Calculations on MgIn2SnO6 (R3, No. 146) with SCAN0 yield a calculated smallest direct gap of 4.577 eV.

Calculations on LaYC4 (Cmmm) with HISS+SOC yield a volume of 15.5 Å³/atom.